Calculated properties

According to DFT-r2SCAN, Cu (space group Fm-3m) (in biaxial tension in (110), equal strains in the plane, free along its normal) (remark: past the first instability in r2SCAN) has a distance between the Cu-Cu neighbours that the load stretches most (at 8% biaxial strain) of 2.729 Å, a distance between the Cu-Cu neighbours that the load stretches most (at 10% biaxial strain) of 2.779 Å, a distance between the Cu-Cu neighbours that the load stretches most (at 12% biaxial strain) of 2.830 Å, a distance between the Cu-Cu neighbours that the load stretches most (at 14% biaxial strain) of 2.880 Å, a distance between the Cu-Cu neighbours that the load stretches most (at 16% biaxial strain) of 2.931 Å and a distance between the Cu-Cu neighbours that the load stretches most (at 18% biaxial strain) of 2.982 Å.